compound	symmetry	case	measured	functional	remark	result
tetragonal Bi2ScAlO6	P4/mmm	-	-	LAK	doubtful: it includes the strain energy of another functional's geometry	E_f -2.22 eV per atom
PbMgSe2	P3m1	on the lattice of PbCdSe2	-	PBEsol	-	computed direct band gap 1.817 eV
orthorhombic FeCoPdCu	Pmmm	-	-	SevenNet-l3i5 (machine-learned potential)	doubtful: it relaxed to a cell whose proportions differ from the given one's by over 8%	lowest ω_opt(Γ) (< 0 if imaginary) 55.74 1/cm
trigonal PbSi2C3	P3m1	-	-	r²SCAN	-	E_f 0.46 eV per atom
hexagonal TaWSe2Te2	P-6m2	(0001) in-plane biaxial strain of +1.5%	-	PBE+D3(BJ)	-	lattice strain perpendicular to the (0001) planes -1.413 %
marcasite-type RuAs2	Pnnm	-	-	r²SCAN	-	hole effective mass mh* harmonically averaged over directions 0.292 m_e
cubic ZrCo2	Fd-3m	(001) in-plane biaxial strain of +1%	-	PBEsol	-	N(E) within ~0.2 eV of EF 1.265 states/eV per atom; strain energy per atom 2.466 meV atom⁻¹; average in-plane stress (σxx + σyy)/2 (tensile > 0) 3.082 GPa
orthorhombic SrMnCO2	Pmmm	-	-	PBE	doubtful: it includes the strain energy of another functional's geometry	E_f -0.99 eV per atom
W3MoS5Se3	Pm	at 8 GPa	-	GLLB-SC	-	computed direct band gap 1.369 eV
hexagonal PdCu3InBi	P-6m2	-	-	SCAN	-	N(E) within ~0.2 eV of EF 0.331 states/eV per atom
SrSi2	P6/mmm	-	-	PET-OMAD-S (machine-learned potential)	-	shear modulus (VRH average) 15.93 GPa; VRH Young's modulus 43.31 GPa; stiffness matrix element C11 78.42 GPa; stiffness matrix element C12 72.72 GPa; stiffness matrix element C13 19.64 GPa; stiffness matrix element C33 89.23 GPa
orthorhombic In2GaAlP4	Fmm2	-	-	PBE	-	volumetric mass density 3.985 g/cm^3; average nearest-neighbor distance 2.431 Å; cell length a 8.094 Å; b-axis lattice constant 16.22 Å; lattice constant c 11.43 Å; mean P-site bond distance (CN = 4) 2.482 Å
CrB-type CaSi	Cmcm	at 4 GPa	-	LDA	doubtful	average Fermi velocity 3.374 10⁵ m/s
monoclinic In4Al2As5Sb	Cm	(100) in-plane biaxial strain of +2%, no out-of-plane cell relaxation	-	PBEsol	-	strain energy per atom 8.251 meV atom⁻¹; average in-plane stress (σxx + σyy)/2 (tensile > 0) 2.481 GPa
hexagonal Laves phase Fe2Ta	-	-	formation enthalpy = -57.8 kJ/mol	SevenNet-l3i5 (machine-learned potential)	-	E_f -0.25 eV per atom
tetragonal Zn2AsH	P4/mmm	-	-	PBEsol	-	N(E) within ~0.2 eV of EF 0.264 states/eV per atom; average Fermi velocity 8.933 10⁵ m/s; shear modulus (VRH average) 26.90 GPa; VRH Young's modulus 72.97 GPa; stiffness matrix element C11 112.7 GPa; stiffness matrix element C12 83.14 GPa
Ti3AlN4	Pm-3m	on the lattice of Sc3AlN4	-	PBEsol	-	net spin moment 0.00 μ_B/atom
orthorhombic EuNi4Si2	Pnma	-	-	PBE+U	-	E_f -0.41 eV per atom
tetragonal GeO2	-	relaxed from the rutile structure	-	PBE	-	energy per atom referenced to the Pbcn structure -37.10 meV atom⁻¹
PtNi7Si4	Pmm2	-	-	PBEsol	-	computed electronic band gap 0.00 eV
Fe3Co6InAl2	Immm	-3.6% biaxial strain in the (001) plane, other dimensions held	-	PBEsol	-	average nearest-neighbor distance 2.366 Å; shortest In–X distance (X in the first shell) 2.442 Å; longest In–X distance (X = first-shell neighbor) 2.804 Å
monoclinic PbTe3S	Cm	-	-	LDA	doubtful	N(E) within ~0.2 eV of EF 0.272 states/eV per atom
monoclinic Sc2In2AlGaN6	Pm	(010) in-plane biaxial strain of -1%	-	PBE	-	V/N 11.1 Å3/atom
tetragonal BaPbTi2O6	P4/mmm	in the unit cell of BaPbHf2O6	-	PBEsol	-	average nearest-neighbor distance 2.224 Å; mean Ti-site bond distance (CN = 6) 2.066 Å
tetragonal La2NiZnSb4	P-4m2	(110) in-plane biaxial strain of -2.4%, no out-of-plane cell relaxation	-	revTPSS	-	N(E) within ~0.2 eV of EF 0.292 states/eV per atom
trigonal K2PtC2	P-3m1	-	-	LDA	-	V/N 22.4 Å3/atom
orthorhombic Co2Ge	Pnma	-	-	PBE	-	N(E) within ~0.4 eV of EF 0.940 states/eV per atom; degree of spin polarisation around EF -29.84 %; largest atomic spin magnetic moment 0.814 μB
rhombohedral MgInGaO4	R3m	in the unit cell of CdInGaO4	-	SevenNet-l3i5+D3(BJ) (machine-learned potential)	without LO-TO splitting	highest optical phonon frequency at Γ 523 1/cm
Li3As	I4/mmm	on the lattice of Li3Sb	-	revPBE+D3(BJ)	-	lowest ω_opt(Γ) (< 0 if imaginary) 168.1 1/cm
orthorhombic CdHgSSe	Pmm2	-	-	PET-MAD-S 1.6 (machine-learned potential)	-	shear modulus (VRH average) 13.83 GPa; VRH Young's modulus 38.08 GPa; Hill-averaged Poisson ratio 0.376; polycrystalline longitudinal sound velocity 3.302 km s⁻¹; transverse acoustic velocity vT in polycrystalline form 1.470 km s⁻¹; θD from elastic constants 163.6 K
tetragonal Li2LuCl5	I4/m	[110] axis strained by -2.25%, remaining dimensions unchanged	-	PBE	-	computed direct band gap 4.824 eV
β-Si3N4	P63/m	+2.4% biaxial strain in the (0001) plane, other dimensions held	-	non-SCC DFTB (tight binding)	-	strain energy per atom 25.43 meV atom⁻¹; average in-plane stress (σxx + σyy)/2 (tensile > 0) 15.12 GPa